Calculated properties

We ran r²SCAN+U on Li3MnF5 [P-1, no. 2] and found that its valence-band hole effective mass at an angle of 2° to a is 37 mₑ and its effective mass of holes at 15° to the ac-plane normal is 49 mₑ.